Calculated properties

When the decomposition of surface-bound Ru(CH2CHCH2)2 to surface-bound Ru(CH2CHCH2)(CH2CHCH) and hydrogen adatom on Ru(0001) is calculated with rev-vdW-DF2 (remark: this method missed its lab check; the barrier may be far too high, as the path may not begin at the reactant's lowest pose), the E_TS − E_IS, with the adsorbed reactant as initial state is 0.43 eV.
When the dissociation of adsorbed acac into adsorbed CH3C(O)CHC(CH2)O and H on Mo(111) (acac: acetylacetonate) is calculated with RPBE//rev-vdW-DF2, the E_TS − E_IS, with the adsorbed reactant as initial state is 0.55 eV.
When the decomposition of surface-bound CH3CO to surface-bound CH2CO and hydrogen adatom on Rh(111) is calculated with rev-vdW-DF2 (remark: this method missed its lab check), the E_TS − E_IS, with the adsorbed reactant as initial state is 0.73 eV.
When the decomposition of surface-bound CFO to surface-bound CF and oxygen adatom on Ir(211) is calculated with rev-vdW-DF2 (remark: this method missed its lab check), the E_TS − E_IS, with the adsorbed reactant as initial state is 1.58 eV.
When the reaction Ti(N(CH3)2)2Cl2* → Ti(CH3NCH2)(N(CH3)2)Cl2* + H* on Si-terminated C54-TiSi2(111) is calculated with rev-vdW-DF2 (remark: this method missed its lab check; the barrier may be too low, as DFT didn't follow the whole path), the E_TS − E_IS, with the adsorbed reactant as initial state is 1.23 eV and the saddle-point energy with respect to the gaseous reactant is -0.50 eV.
When MoO2(NH3)Cl*-to-MoO2(HCl)(NH2)* conversion on Mo/N-terminated beta-Mo2N(001) is calculated with optB88-vdW//rev-vdW-DF2 (remark: the same calculation in rev-vdW-DF2 missed its lab check; only an estimate, as no saddle converged), the E_TS − E_IS, with the adsorbed reactant as initial state is 1.62 eV.
When cyclo[C(CCH2)CCHCHCH]* → cyclo[C(CCH)CCHCHCH]* + H* on Ni/Si-terminated NiSi(111) is calculated with RPBE//rev-vdW-DF2, the E_TS − E_IS, with the adsorbed reactant as initial state is 0.92 eV.
We ran r2SCAN+rVV10//rev-vdW-DF2 on the reaction of adsorbed cyclopentadienyl to give adsorbed CHCHCHCHCH on the (111) surface of nickel (remark: the same calculation in rev-vdW-DF2 missed its lab check) and found that its E_TS − E_IS, with the adsorbed reactant as initial state is 0.91 eV.